DFT results

## TaNbB2 (Amm2)
r2SCAN meta-GGA results
net magnetic moment μ: 0.00 μ_B/atom

## Ag1 Gd1 Hg22 Mg8 Te32 (P-42m)
r2SCAN+rVV10 results
remark: the magnetic order is undecided
net magnetic moment μ: 0.11 μ_B/atom

## Co1 Fe1 Si2 (P2<sub>1</sub>)
r2SCAN meta-GGA results
net magnetic moment μ: 0.27 μ_B/atom

## Ba3 N21 Ti14 (R3)
r2SCAN meta-GGA results
net magnetic moment μ: 0.00 μ_B/atom

## Al2 Ru1 Zn1 (Fm-3m)
r2SCAN meta-GGA results
net magnetic moment μ: 0.00 μ_B/atom

## Al1 F1 O4 W1 (C2/c)
r2SCAN+rVV10 results
net magnetic moment μ: 0.00 μ_B/atom

## Bi1 Li1 Sr4 Te3 (Pbcm)
r2SCAN+rVV10 results
net magnetic moment μ: 0.00 μ_B/atom

## WTeO6 (Pn-3)
r2SCAN+U+rVV10 results
net magnetic moment μ: 0.00 μ_B/atom

## Mg1 O4 Zn3 (Pmn2<sub>1</sub>)
r2SCAN+rVV10 results
net magnetic moment μ: 0.00 μ_B/atom

## Mo1 Sn3 (P4<sub>2</sub>/mnm)
DFT (PBEsol) results
net magnetic moment μ: 0.00 μ_B/atom

## F1 Nb1 O7 Ta2 (Cmmm)
r2SCAN meta-GGA results
net magnetic moment μ: 0.00 μ_B/atom

## C1 Hf2 Tl2 (P6<sub>3</sub>/mmc)
r2SCAN meta-GGA results
net magnetic moment μ: 0.00 μ_B/atom